## tetragonal rutile SnO2, magnesium substituting for tin, charge +1, spin 3/2, about Cs symmetry, nucleus: Sn with 6 O at 2.06 to 2.10 Å, 4.26 Å from the atom with the most spin, mean of 2 alike
r²SCAN on HSE06 geometries results
remark: a lower, rearranged state exists; the ground state is unsure; the isotropic part lacks core polarization
¹¹⁹Sn isotropic hyperfine parameter: 11.9 MHz
¹¹⁹Sn dipolar hyperfine coupling T (A∥ = a_iso + 2T): -0.31 MHz

## Σ7 (321)[-111] symmetric tilt grain boundary in fcc Cu
DFT-r2SCAN results
remark: not checked against measurements
W_sep: 2.79 J/m^2

## rutile modification of TiO2, (111) film strained 50% of the way to the lattice of WO2, space group C2/c, the ideal rutile cell's axes a ≤ b
DFT (LDA) results
remark: the same calculation in PBEsol on the r2SCAN+rVV10 structure missed its lab check
clamped-ion permittivity ε∞,a: 6.87
optical dielectric constant along the b axis: 6.87
optical permittivity ε∞ along c: 8.58

## fully CH3-functionalized Si(111), one CH3 per top-layer atom, surface Si atom (bonded to 4 Si; 2.7 Å below the surface's top heavy atom; one of 9 alike)
PBEsol ΔSCF on r²SCAN+rVV10 geometries results
Si 2p3/2 photoelectron peak position on a vacuum-referenced binding-energy scale calibrated with one experimental line: 103.11 eV
silicon 2p3/2 core-electron binding energy shift (ΔCEBE) from the same level in the substrate: -0.09 eV